DFT results

clean Co(0001) surface, surface Co atom (bonded to 9 Co, and to B of the adsorbate; level with the adsorbate-free surface's top heavy atom) beside the adsorbed product of the step B2H6 → H* + B2H5* (B2H6 dissociates at its B-H bond), θ = 1.19 nm⁻²; RPBE ΔSCF on r2SCAN+rVV10 geometries (remark: its lab check passed, but had no case like this; the product may have lower forms; about the mean of a spin-split line); Co 2p3/2 CLS relative to the substrate component: -0.09 eV